Simulation summary

When In2WN2 (P-3m1) is calculated with r2SCAN meta-GGA, the formation energy is -0.12 eV/atom. When CoGa6O (P-1) is calculated with r2SCAN meta-GGA, the magnetic moment is 0.00 μB/atom.